Simulation summary

compound & space group & method & result \\
\hline
Ge$_{2}$AsTe$_{3}$ & Immm, No. 71 & r²SCAN+rVV10 & average Bader volume of Ge 20.1 Å3; average Bader volume of As 22.2 Å3; average Bader volume of Te 30.4 Å3 \\
CoTi$_{3}$ & Cmcm, No. 63 & DFT-r2SCAN & average Bader volume of Ti 13.9 Å3; average Bader volume of Co 19.8 Å3 \\
Bi$_{3}$AuNi & P2$_{1}$/m, No. 11 & r²SCAN+rVV10 & average Bader volume of Ni 13.4 Å3; average Bader volume of Au 26.4 Å3; average Bader volume of Bi 27.4 Å3 \\
Fe$_{12}$Ca$_{2}$As$_{7}$ & Pm, No. 6 & DFT-r2SCAN & average Bader volume of Ca 12.3 Å3; average Bader volume of Fe 12.3 Å3; average Bader volume of As 20.0 Å3 \\
Y2Ni12Si7 & P-6 & DFT-r2SCAN & average Bader volume of Y 13.7 Å3; average Bader volume of Ni 12.4 Å3; average Bader volume of Si 12.6 Å3 \\
SnNi$_{2}$Ca & R$\bar{3}$m, No. 166 & DFT-r2SCAN & average Bader volume of Ca 15.1 Å3; average Bader volume of Ni 18.7 Å3; average Bader volume of Sn 26.8 Å3 \\
CsAg2SbSe4 & I222 & r²SCAN+rVV10 & average Bader volume of Cs 35.9 Å3; average Bader volume of Ag 24.8 Å3; average Bader volume of Sb 21.8 Å3; average Bader volume of Se 34.7 Å3 \\
HgNaSb & P6$_{3}$mc, No. 186 & r²SCAN+rVV10 & average Bader volume of Na 9.6 Å3; average Bader volume of Hg 30.4 Å3; average Bader volume of Sb 36.8 Å3 \\
C$_{22}$H$_{14}$Br$_{2}$F$_{4}$N$_{6}$O$_{2}$Zn & C2, No. 5 & r²SCAN+rVV10 & average Bader volume of F 15.6 Å3 \\
MgCs$_{4}$Cl$_{6}$ & R$\bar{3}$c, No. 167 & r²SCAN+rVV10 & average Bader volume of Cs 37.7 Å3; average Bader volume of Mg 5.7 Å3; average Bader volume of Cl 34.0 Å3 \\
Ag$_{2}$Mg$_{3}$Ba & C2/m, No. 12 & DFT-r2SCAN & average Bader volume of Ba 31.9 Å3; average Bader volume of Mg 11.7 Å3; average Bader volume of Ag 45.9 Å3 \\
Ga$_{8}$Pt$_{2}$Co$_{3}$ & Cmmm, No. 65 & DFT-r2SCAN & average Bader volume of Co 13.0 Å3; average Bader volume of Pt 22.8 Å3; average Bader volume of Ga 13.6 Å3 \\
RuSc$_{3}$Na$_{3}$O$_{8}$ & R$\bar{3}$m, No. 166 & DFT-r2SCAN & average Bader volume of Na 8.1 Å3; average Bader volume of Sc 8.4 Å3; average Bader volume of Ru 11.2 Å3; average Bader volume of O 15.2 Å3 \\
Cu$_{9}$BaSi$_{4}$ & I4/mcm, No. 140 & DFT-r2SCAN & average Bader volume of Ba 22.4 Å3; average Bader volume of Cu 12.3 Å3; average Bader volume of Si 15.0 Å3 \\
Al$_{3}$Y$_{4}$ & P6/mmm, No. 191 & DFT-r2SCAN & average Bader volume of Y 22.4 Å3; average Bader volume of Al 27.2 Å3 \\
PbGe$_{2}$O$_{6}$ & P$\bar{3}$1m, No. 162 & DFT-r2SCAN & average Bader volume of Pb 13.8 Å3; average Bader volume of Ge 5.9 Å3; average Bader volume of O 11.9 Å3 \\
Re$_{2}$SbO$_{6}$ & C2/c, No. 15 & DFT-r2SCAN & average Bader volume of Re 10.2 Å3; average Bader volume of Sb 18.1 Å3; average Bader volume of O 11.7 Å3 \\
UTl$_{8}$Se$_{6}$ & R$\bar{3}$, No. 148 & r²SCAN+rVV10 & average Bader volume of Tl 32.5 Å3; average Bader volume of U 21.5 Å3; average Bader volume of Se 32.0 Å3 \\
Bi$_{2}$Ti$_{2}$CaO & P4/mmm, No. 123 & DFT-r2SCAN & average Bader volume of Ca 16.2 Å3; average Bader volume of Ti 11.3 Å3; average Bader volume of Bi 41.1 Å3; average Bader volume of O 12.8 Å3 \\
C16H19NO3S & P1 & r²SCAN+rVV10 & average Bader volume of C 9.1 Å3; average Bader volume of H 6.5 Å3; average Bader volume of O 16.0 Å3; average Bader volume of N 10.8 Å3; average Bader volume of S 24.8 Å3 \\
AgCs$_{2}$P & Cmcm, No. 63 & r²SCAN+rVV10 & average Bader volume of Cs 36.3 Å3; average Bader volume of Ag 28.0 Å3; average Bader volume of P 34.5 Å3 \\
GaZnCuTi & Pmmm, No. 47 & DFT-r2SCAN & average Bader volume of Ti 10.6 Å3; average Bader volume of Cu 14.8 Å3; average Bader volume of Zn 14.6 Å3; average Bader volume of Ga 16.7 Å3 \\
RuSb$_{2}$O$_{6}$ & P4$_{2}$/mnm, No. 136 & DFT-r2SCAN & average Bader volume of Ru 12.9 Å3; average Bader volume of Sb 9.7 Å3; average Bader volume of O 12.1 Å3 \\
AgPd$_{5}$Sc$_{6}$ & Immm, No. 71 & DFT-r2SCAN & average Bader volume of Sc 11.1 Å3; average Bader volume of Pd 25.5 Å3; average Bader volume of Ag 24.4 Å3 \\
RhScSb$_{2}$ & P$\bar{3}$m1, No. 164 & DFT-r2SCAN & average Bader volume of Sc 12.0 Å3; average Bader volume of Rh 19.5 Å3; average Bader volume of Sb 28.7 Å3 \\
Cs6PbI8 & R-3 & r²SCAN+rVV10 & average Bader volume of Cs 40.0 Å3; average Bader volume of Pb 27.1 Å3; average Bader volume of I 56.5 Å3 \\
Ga$_{4}$Ti$_{2}$Y & I4/mmm, No. 139 & DFT-r2SCAN & average Bader volume of Y 15.8 Å3; average Bader volume of Ti 12.5 Å3; average Bader volume of Ga 20.8 Å3 \\
TiMnCo & Imma & DFT-r2SCAN & average Bader volume of Ti 11.3 Å3; average Bader volume of Mn 14.3 Å3; average Bader volume of Co 15.0 Å3 \\
NH$_{4}$InBr$_{3}$ & P$\bar{1}$, No. 2 & r²SCAN+rVV10 & average Bader volume of N 16.2 Å3; average Bader volume of H 3.2 Å3; average Bader volume of In 23.6 Å3; average Bader volume of Br 38.5 Å3 \\
W$_{4}$Ta$_{3}$Ti & Immm, No. 71 & DFT-r2SCAN & average Bader volume of Ti 10.3 Å3; average Bader volume of Ta 16.4 Å3; average Bader volume of W 18.4 Å3 \\
NpSr$_{3}$O$_{6}$ & R$\bar{3}$, No. 148 & r²SCAN+U & average Bader volume of Sr 17.9 Å3; average Bader volume of Np 14.2 Å3; average Bader volume of O 17.6 Å3 \\
IrBr$_{2}$Cl & C2/m, No. 12 & r²SCAN+rVV10 & average Bader volume of Ir 15.8 Å3; average Bader volume of Br 29.1 Å3; average Bader volume of Cl 26.0 Å3 \\